Calculated properties

We ran BEEF-vdW on rev-vdW-DF2 geometries on an ordered monolayer of the thiol C18H38S (R-SH → RS* + H*, R = octadecyl, H* on a surface anion) on clean alpha-Al₂O₃ (0001) (Γ = 3.41 molecules nm⁻², 2/cell) (remark: not checked against measurements) and found that its SAM formation energy per molecule vs the unfunctionalized surface and gas-phase precursor (negative if exothermic) is -2.40 eV.
When an ordered monolayer of the carboxylic acid C5H10O2 (R-COOH → RCOO* + ½ H2, R = butyl) on unmodified aluminum (111) (Γ = 3.63 molecules nm⁻², 1/cell) is calculated with optB88-vdW on rev-vdW-DF2 geometries (remark: not checked against measurements; a thicker slab binds a little more weakly), the SAM formation energy per molecule vs the unfunctionalized surface and gas-phase precursor (negative if exothermic) is -2.35 eV.
We ran optB88-vdW on rev-vdW-DF2 geometries on an ordered monolayer of the thiol C12H26S (R-SH → RS* + H*, R = dodecyl, H* on a surface anion) on bare tetragonal SrTiO3(001), TiO2-ended (3.3 molecules per nm², 1 per cell) (remark: not checked against measurements) and found that its SAM formation energy per molecule vs the unfunctionalized surface and gas-phase precursor (negative if exothermic) is -2.36 eV.
When an ordered monolayer of the carboxylic acid C5H10O2 (R-COOH → RCOO* + ½ H2, R = butyl) on unmodified nickel (111) (Γ = 5.5 molecules nm⁻², 2/cell) is calculated with BEEF-vdW on rev-vdW-DF2 geometries (remark: not checked against measurements), the SAM formation energy per molecule vs the unfunctionalized surface and gas-phase precursor (negative if exothermic) is -0.68 eV and the substrate work function before coating is 5.28 eV.
We ran rev-vdW-DF2 on an ordered monolayer of the alcohol C4H10O (R-OH → RO* + ½ H2, R = butyl) on clean (100) facet of TiN (Γ = 3.74 molecules nm⁻², 1/cell) (remark: not checked against measurements) and found that its SAM formation energy per molecule vs the unfunctionalized surface and gas-phase precursor (negative if exothermic) is -1.57 eV, its ΔE_rxn per unit area (vs uncoated surface + gas, negative if exothermic) is -5.9 eV/nm² and its substrate work function before coating is 3.20 eV.
We ran r²SCAN+rVV10 on rev-vdW-DF2 geometries on an ordered monolayer of the phosphonic acid C6H2F5O3P (R-PO(OH)2 → RPO3H* + ½ H2, R = pentafluorophenyl) on unmodified tantalum (110) (Γ = 4.35 molecules nm⁻², 2/cell) (remark: not checked against measurements) and found that its SAM formation energy per molecule vs the unfunctionalized surface and gas-phase precursor (negative if exothermic) is -3.64 eV and its substrate work function before coating is 5.00 eV.
We ran optB88-vdW on rev-vdW-DF2 geometries on an ordered monolayer of the carboxylic acid C3H6O2 (R-COOH → RCOO* + H*, R = ethyl, H* on a surface anion) on bare rutile SnO2(110) (3.11 molecules per nm², 2 per cell) (remark: not checked against measurements; sensitive to the slab's thickness) and found that its SAM formation energy per molecule vs the unfunctionalized surface and gas-phase precursor (negative if exothermic) is -2.60 eV.
We ran rev-vdW-DF2 on an ordered monolayer of the thiol C12H23F3S (R-SH → RS* + ½ H2, R = 12,12,12-trifluorododecyl) on unmodified rhodium (111) (Γ = 3.22 molecules nm⁻², 1/cell) (remark: not checked against measurements) and found that its SAM formation energy per molecule vs the unfunctionalized surface and gas-phase precursor (negative if exothermic) is -3.01 eV, its ΔE_rxn per unit area (vs uncoated surface + gas, negative if exothermic) is -9.7 eV/nm² and its substrate work function before coating is 5.46 eV.
We ran optB88-vdW on rev-vdW-DF2 geometries on an ordered monolayer of the alcohol C4H10O (R-OH → RO* + ½ H2, R = butyl) on unmodified copper (100) (Γ = 3.94 molecules nm⁻², 1/cell) (remark: not checked against measurements) and found that its SAM formation energy per molecule vs the unfunctionalized surface and gas-phase precursor (negative if exothermic) is -0.85 eV.
We ran BEEF-vdW on rev-vdW-DF2 geometries on an ordered monolayer of the thiol C11H24S (R-SH → RS* + ½ H2, R = undecyl) on clean (110) facet of NiAl (Γ = 4.33 molecules nm⁻², 1/cell) (remark: not checked against measurements) and found that its SAM formation energy per molecule vs the unfunctionalized surface and gas-phase precursor (negative if exothermic) is -1.39 eV and its substrate work function before coating is 4.93 eV.
We ran optB88-vdW on rev-vdW-DF2 geometries on an ordered monolayer of the carboxylic acid C12H24O3 (R-COOH → RCOO* + H*, R = 11-hydroxyundecyl, H* on a surface anion) on bare monoclinic ZrO₂(1̄11) substrate (Γ = 2.25 molecules nm⁻², 1/cell) (remark: not checked against measurements) and found that its SAM formation energy per molecule vs the unfunctionalized surface and gas-phase precursor (negative if exothermic) is -3.63 eV.
We ran r²SCAN+rVV10 on rev-vdW-DF2 geometries on an ordered monolayer of the thiol C7H8S (R-SH → RS* + ½ H2, R = benzyl) on unmodified platinum (111) (Γ = 5 molecules nm⁻², 2/cell) (remark: not checked against measurements) and found that its SAM formation energy per molecule vs the unfunctionalized surface and gas-phase precursor (negative if exothermic) is -2.03 eV and its substrate work function before coating is 5.83 eV.
When an ordered monolayer of the phosphonic acid C18H39O3P (R-PO(OH)2 → RPO3H* + H*, R = octadecyl, H* on a surface anion) on adsorbate-free hexagonal-phase La₂O₃(0001) (Γ = 3.74 molecules nm⁻², 2/cell) is calculated with r²SCAN+rVV10 on rev-vdW-DF2 geometries (remark: not checked against measurements; protons moved, so the layer isn't quite the equation's product; includes a rearrangement of the surface), the SAM formation energy per molecule vs the unfunctionalized surface and gas-phase precursor (negative if exothermic) is -5.27 eV.
When an ordered monolayer of the alcohol C12H26O (R-OH → RO* + ½ H2, R = dodecyl) on clean (110) facet of RuAl (Γ = 3.99 molecules nm⁻², 1/cell) is calculated with optB88-vdW on rev-vdW-DF2 geometries (remark: not checked against measurements; r2SCAN+rVV10's magnetism here may be an artefact), the SAM formation energy per molecule vs the unfunctionalized surface and gas-phase precursor (negative if exothermic) is -2.47 eV.
We ran rev-vdW-DF2 on an ordered monolayer of the phosphonic acid C10H6F17O3P (R-PO(OH)2 → RPO3H* + ½ H2, R = 1H,1H,2H,2H-perfluorodecyl) on unmodified rhenium (0001) (Γ = 3.05 molecules nm⁻², 1/cell) (remark: not checked against measurements) and found that its SAM formation energy per molecule vs the unfunctionalized surface and gas-phase precursor (negative if exothermic) is -2.77 eV, its ΔE_rxn per unit area (vs uncoated surface + gas, negative if exothermic) is -8.4 eV/nm² and its substrate work function before coating is 5.26 eV.
We ran rev-vdW-DF2 on an ordered monolayer of the carboxylic acid C7H5F9O2 (R-COOH → RCOO* + H*, R = 1H,1H,2H,2H-perfluorohexyl, H* on a surface anion) on clean (101̄0) facet of GaN (Γ = 2.43 molecules nm⁻², 2/cell) (remark: not checked against measurements) and found that its SAM formation energy per molecule vs the unfunctionalized surface and gas-phase precursor (negative if exothermic) is -3.87 eV and its ΔE_rxn per unit area (vs uncoated surface + gas, negative if exothermic) is -9.4 eV/nm².